First-principles data

1:2 ordered perovskite barium magnesium niobium oxide | DFT-HSE06 | computed band gap 4.3 eV
SnGeTe3 (space group P21/c) | DFT-HSE06 | computed band gap 0.9 eV
MgCu2SiTeSe3 (space group Pmn21) | DFT-HSE06 | computed band gap 1.8 eV
HfSrBa3O6 (space group R-3c) | DFT-HSE06 | computed band gap 5.0 eV
Rh3Zn2Sb (space group P-3m1) | DFT-r2SCAN | computed band gap 0.0 eV
InAsS4 (space group I-4) | DFT-HSE06 | computed band gap 3.0 eV
TiMg7Li8Rb8O16 (space group P1) | DFT-HSE06 | computed band gap 1.0 eV
K3SbS4 (space group I-43m) | DFT-HSE06 | computed band gap 3.4 eV
HfBa2O4 (space group I4/mmm) | an optimally tuned hybrid with spin-orbit coupling | computed band gap 5.5 eV
NiBe8Zn7S16 (space group P1) | DFT-HSE06 | computed band gap 2.5 eV
ZnPrCsTe3 (space group Cmcm) | DFT-HSE06 (remark: 4f levels left out) | computed band gap 2.0 eV; vs experimental value: band gap 2.12 eV (orthorhombic, approximate)
Cu2OsHf3 (space group P4/mmm) | DFT-r2SCAN | computed band gap 0.0 eV